Computed values

Compound  Method  Remark  Result
6H SiC(0001)B/SrAu2O4(100) [I41/a] heterostructure  r²SCAN+rVV10 with HSE06 band edges  -  valence band offset (SiC relative to SrAu2O4) 1.02 eV; conduction band offset (SiC relative to SrAu2O4) 0.81 eV
InP(100) [F-43m]/ZnSnP2(100) [I-42d] heterostructure, fit 3  r²SCAN+rVV10  not checked against measurements  valence band offset (InP relative to ZnSnP2) -0.16 eV; conduction band offset (InP relative to ZnSnP2) -0.40 eV
Bi2OS2(001) [P4/nmm]/AgAuF4(100) [I4/mcm] heterostructure  r²SCAN+rVV10 with HSE06 band edges  -  valence band offset (Bi2OS2 relative to AgAuF4) 1.59 eV; conduction band offset (Bi2OS2 relative to AgAuF4) -0.05 eV
SiO2(01-11) [P3221]/C(110) [Fd-3m] heterostructure  r²SCAN+rVV10 with HSE06 band edges  -  valence band offset (SiO2 relative to C) -2.95 eV; conduction band offset (SiO2 relative to C) -0.39 eV